r²SCAN predicts that Ga4BAs5 in I-4 has a formation enthalpy of -0.33 eV/atom. r²SCAN+D3(BJ)-ATM gives SrMoSe4 in I4_1/a a formation enthalpy of -0.92 eV/atom. RPA@r²SCAN predicts that HfPtPdCu in I-4m2 has a formation enthalpy of -0.79 eV/atom. PET-OMAD-S (machine-learned potential) gives Ti3Ag2Ga in P4/mmm a formation enthalpy of -0.15 eV/atom. vdW-DF2 predicts that Mg4ZnCdSe6 in C2/m has a formation enthalpy of -1.01 eV/atom. GGA-PBEsol gives B2Al2N3As in Pmm2 a formation enthalpy of -0.54 eV/atom. RPA@r²SCAN gives LaSeF in P-6m2 a formation enthalpy of -3.19 eV/atom. vdW-DF-C09 predicts that W4TaN5 in P-6m2 has a formation enthalpy of -0.75 eV/atom. optPBE-vdW gives PtNO2F6 in Cmmm a formation enthalpy of -1.06 eV/atom. r²SCAN gives MoNi5 in Cmmm a formation enthalpy of 0.01 eV/atom. GGA-PBEsol predicts that Nb2CoIr3 in R-3m has a formation enthalpy of -0.28 eV/atom. r²SCAN+D3(BJ) predicts that Nb2SO3 in Pm has a formation enthalpy of -2.11 eV/atom. WC gives NbSi in Cmcm (remark: doubtful: it includes the strain energy of another functional's geometry) a formation enthalpy of -0.63 eV/atom. rSCAN gives InBPSb in R3m (remark: doubtful: it includes the strain energy of another functional's geometry) a formation enthalpy of 0.02 eV/atom. vdW-DF-cx predicts that NaMgZnBO3Br2 in R3 has a formation enthalpy of -2.10 eV/atom. DFT-LDA predicts that Pb7Se4Te3 in R3m (remark: doubtful: it includes the strain energy of another functional's geometry) has a formation enthalpy of -0.41 eV/atom. HSE gives Cu2GaBO4 in I-4 a formation enthalpy of -1.46 eV/atom. GGA-PBEsol gives Sc2GeTe in R-3m a formation enthalpy of -1.07 eV/atom. MACE-MPA-0 (machine-learned potential) gives ZrTi2GeO8 in I-4 a formation enthalpy of -2.83 eV/atom. DFT-LDA gives Ag2CdGeSeS3 in Cm (remark: doubtful: it includes the strain energy of another functional's geometry) a formation enthalpy of -0.33 eV/atom. MACE-MPA-0+D3(BJ) (machine-learned potential) predicts that GaAlB2Sb4 in Amm2 has a formation enthalpy of 0.24 eV/atom. r²SCAN+SOC gives In4PSb3 in P3m1 (remark: doubtful: it includes the strain energy of another functional's geometry) a formation enthalpy of -0.23 eV/atom. HSE gives LuGe2NbO8 in I-4 a formation enthalpy of -2.46 eV/atom. TPSS predicts that L12 TiIr3 in Pm-3m has a formation enthalpy of -0.73 eV/atom.